Formula; Symmetry; Functional; Remark; Result
LaOF; P-62m; r²SCAN; -; electronic contribution to the dielectric constant from r2SCAN 3.80
Li₄CoO₃(O₂); C2/m; r²SCAN+U; -; V/N 8 Å³/atom
elpasolite K₂LiInF₆; -; r²SCAN; -; "crystal density 3.77 g/cc; E_hull (compound itself excluded from the hull) -16 meV atom⁻¹; E_coh 4.13 eV/atom"
InVF₆; Imma; r²SCAN+U; the magnetic order is undecided; net magnetization 0.2 μB per atom